Q: What does SevenNet-l3i5 (machine-learned potential) give for hexagonal Hf3P2S3 [No. 189] (remark: doubtful: the cell is unstable against strain in DFT)?
A: The C11 is 219.6 GPa, the C12 is 105.7 GPa, the C13 is 46.45 GPa, the C33 is 134.6 GPa and the C44 is -519.5 GPa.